Calculated properties

formula & space group & case & method & remark & result \\
\hline
Mn$_6$Bi$_2$P & P$\bar{6}$2m, hexagonal & - & PBEsol+DMFT & - & largest persistent d-electron local moment in the paramagnet 3.546 μB; instantaneous d-shell moment (maximum over sites) 3.681 μB \\
Mn3Si & Fm-3m & +1% biaxial strain in the (001) plane, other dimensions held & DFT (PBEsol) & doubtful & average nearest-neighbor distance 2.426 Å; minimum first-shell distance around Si 2.426 Å; maximum distance from Si to its first-shell neighbors 2.426 Å \\
C$_2$H$_5$N$_3$S$_3$ & Cc, monoclinic & - & DFT (LDA) & - & average electron effective mass 2.60 m₀ \\
Sc$_5$Rh$_4$Cu & P4/mmm, tetragonal & strained +1.5% in shear between [100] and [001] & DFT (PBEsol) & - & density of electronic states g(E) within roughly 0.2 eV on either side of the Fermi level 0.434 states/eV per atom; E$_{strained}$ − E$_{unstrained}$ 0.621 meV/atom; σ$_{shear}$ 0.844 GPa \\
Nb2Pd & Fmmm & - & hybrid DFT (HSE06) & - & K$_0$ 197 GPa \\
CsRbCa2P2 & P4mm & - & r2SCAN+D3(BJ) & - & harmonic mean of the directional hole effective masses 0.967 m₀ \\
C5FeO5 & C2/c & at 3 GPa & rVV10 & - & average electron effective mass 4.42 m₀ \\
V$_2$Ta$_3$Si$_4$ & P2$_1$/c, monoclinic & - & DFT (PBEsol) & - & atomic volume 14 A^3/atom \\
Sb$_2$AsTe & C2/m, monoclinic & P2/m atomic arrangement with 50% mixed pairs & mTASK & doubtful: a label or description may not fit the structure that was computed & density of electronic states g(E) within roughly 0.4 eV on either side of the Fermi level 0.489 states/eV per atom \\
Y$_4$S$_3$O$_4$ & Amm2, orthorhombic & under an applied pressure of 3 GPa & hybrid DFT (HSE06) & - & atomic volume 16 A^3/atom \\
Pd$_2$TeSeO$_6$ & Cm, monoclinic & +2% [010] uniaxial strain & GW (G0W0 from HSE06) & - & calculated energy gap 3.1 eV \\
Y2Co2CAl2 & C2/m & - & DFT (PBEsol) & - & atomic volume 16 A^3/atom \\
CS2 & P42/mnm & +1.5% biaxial strain in the (001) plane & DFT (LDA) & - & atomic volume 23 A^3/atom \\
CoPS & P2$_1$/c, monoclinic & - & hybrid DFT (HSE06) & - & calculated smallest direct gap 1.805 eV \\
Co$_2$Sn$_3$Pb & Pn$\bar{3}$m, cubic & - & DFT (PBEsol) & - & calculated energy gap 0.0 eV \\
Ru$_2$CoNi$_2$Al$_3$ & R3m, rhombohedral & +3% [1$\bar{1}$00] uniaxial strain & DFT (LDA) & - & density of electronic states g(E) within roughly 0.2 eV on either side of the Fermi level 0.812 states/eV per atom; spin polarisation of the electronic states near the Fermi level -37.51 %; largest atomic spin magnetic moment 1.481 μB \\